gaseous GeMe2I (name: iododimethylgermanium) was studied in PBE0-D3(BJ)//ωB97X-D3(BJ) (remark: not checked against measurements), where its vertical ionization energy equals 7.67 eV, its adiabatic ionization energy equals 6.76 eV and its adiabatic electron affinity equals 2.11 eV.